WC predicts that Ag4AuCuSn2 in Amm2 has a DOS within ~0.2 eV of EF of 0.269 states/eV per atom.
PBE+D3(BJ) predicts that TiS2 in P-3m1 (uniaxial [1-100] strain of +2.4%, laterally clamped) has a lowest zone-centre optic mode frequency (negative when imaginary) of 149.1 cm-1.
DFT (PBE) predicts that a sheet of AlTaSe2Te2 (+3% uniaxial strain along a shortest lattice vector) has a DOS within ~0.2 eV of EF of 0.245 states/eV per atom and a uniaxial stress (tension positive) of 0.127 N/m.
DFT (PBEsol) predicts that SrMgTi2O6 in Fm-3m has an E_form of -2.90 eV atom⁻¹.
SevenNet-l3i5 (machine-learned potential) gives CsPbCl2Br perovskite in P4/mmm (uniaxial strain ∥ [100]: -1%) an E(ε) − E(0) of 0.545 meV atom⁻¹ and a tension-positive uniaxial stress of -0.448 GPa.
PET-OMAD-S (machine-learned potential) gives Fe2Si3 in P-4c2 (ε_biax = +0.75% in the (001) plane) an E(ε) − E(0) of 1.647 meV atom⁻¹ and an average in-plane stress (σxx + σyy)/2 (tensile > 0) of 2.985 GPa.
Stillinger-Weber (force field) predicts that Cd4SSeTe2 in Pm has a polycrystalline shear modulus in the Voigt-Reuss-Hill approximation of 25.29 GPa, an E_VRH of 64.58 GPa, a VRH Poisson's ratio of 0.277, a longitudinal wave velocity of the polycrystalline aggregate of 3.806 km/s, a transverse sound velocity vt of the polycrystalline aggregate of 2.114 km/s and a θD from the mean sound velocity of 225.8 K.
PET-OMat-S (machine-learned potential) gives W2MoO9 in P-3m1 a lowest zone-centre optic mode frequency (negative when imaginary) of -145.2 cm-1.